Simulation summary

Task: estimate the hybrid DFT (HSE06) result for Nb$_8$Pt [Fmmm, orthorhombic].
Answer: DOS within ~0.4 eV of E$_F$ 0.696 states/eV per atom

Task: estimate the DFT-PBEsol result for a neutral Zn vacancy (VZn) (8-fold site) in SrMg$_6$Zn$_4$ [P$\bar{6}$m2, hexagonal] (33-atom cell).
Answer: DOS within ~0.4 eV of E$_F$ 0.410 states/eV per atom

Q: What does hybrid DFT (HSE06) give for SrCuGe$_2$ [P2$_1$/m, monoclinic]?
A: The computed E$_g$ is 0.0 eV.

Q: What does DFT (r2SCAN) give for an ultrathin sheet of Hf$_3$ZrSe$_6$Te$_2$ [Cm, monoclinic] (1 layer)?
A: The electron affinity (EA) is 4.9 eV.

Q: What does hybrid DFT (HSE06) give for a neutral Al vacancy (VAl) (site 1 of 2) in GaAl$_6$As$_7$ [R3, rhombohedral] (56-atom cell)?
A: The average displacement of first-nearest-neighbor atoms away from the defect site is -0.048 angstrom and the displacement d$_{max}$ of the most displaced host atom is 0.063 angstrom.

Experimentally, bulk YCuOSe (P4/nmm) has an optical gap of 2.58 eV (polycrystal, bulk sample).
Q: What does hybrid DFT (HSE06) give for an YCuOSe(100) slab [P4/nmm, tetragonal] (9.6 Å film)?
A: The computed direct gap E$_g$,dir is 1.666 eV.

Task: estimate the hybrid DFT (HSE06) result for In on the Si site (InSi) in Mg$_2$GeSiN$_4$ [Pmn2$_1$, orthorhombic] (1 in 4).
Answer: energy of substitution 5.8 eV

Task: estimate the HSEsol+SOC result for a LuCu$_2$Si$_2$(100) slab [I4/mmm, tetragonal] (3.9 Å film).
Answer: DOS within ~0.2 eV of E$_F$ 0.191 states/eV per atom